Calculated properties

| crystal | symmetry | method | enthalpy of formation [eV/atom] |
|---|---|---|---|
| orthorhombic Na2BeO2 | Ibam | r2SCAN meta-GGA | -2.08 |
| orthorhombic TiPd | Cmcm | r2SCAN meta-GGA | -0.53 |
| orthorhombic Li3MnPS | I212121 | r2SCAN meta-GGA | -1.03 |
| monoclinic PO2 | Cm | r2SCAN meta-GGA | -1.94 |
| monoclinic LaBiTe3 | C2/m | r2SCAN+rVV10 | -0.97 |
| cubic Sc3BiN | Pm-3m | DFT (PBE) | -0.99 |
| K2Sn2O3 | I213 | r2SCAN meta-GGA | -1.59 |
| triclinic Na3(HSO4)(SO4)·2H2O | P1 | r2SCAN meta-GGA | -1.55 |
| orthorhombic BaMgGe | Pnma | HSE06 hybrid DFT | -0.56 |
| orthorhombic TaIr | Pnma | DFT (PBE) | -0.57 |
| rhombohedral LuAl(BO3)2 | R-3 | DFT (PBE) | -2.87 |
| monoclinic TlSO3Cl | P21/m | rev-vdW-DF2 | -1.17 |
| SmTe2 | I4/mmm | DFT (PBE) | -1.19 |
| AgAuF4 | I4/mcm | rev-vdW-DF2 | -1.15 |
| orthorhombic Ca6CuGe | Pmc21 | r2SCAN meta-GGA | -0.24 |
| trigonal SrGaGeH | P3m1 | r2SCANh | -0.60 |